Calculated properties

rhombohedral As₄CdGa₄Se (R3m, No. 160) by HSE06+D3 => heat of formation -0.45 eV atom⁻¹